{"formula": "SnGe3Si10", "sg": "R3m", "xc": "r²SCAN", "average volume per atom [Å³/atom]": 22}
{"formula": "CsY2TlTe4", "sg": "P-6m2", "case": "under biaxial strain of +2.4% in the (0001) plane", "xc": "r²SCAN", "average volume per atom [Å³/atom]": 39}